## 180° domain wall parallel to (31-40) in SiC (wurtzite, P6_3mc), IDB* model, kink interval 3½ cells, step mechanism: kink motion
r2SCAN+rVV10 results
mean bond length of Si (inside a domain): 1.885 Å
mean bond length of Si (at the wall): 1.876 Å
mean bond length of Si (at the moving wall's transition state): 1.872 Å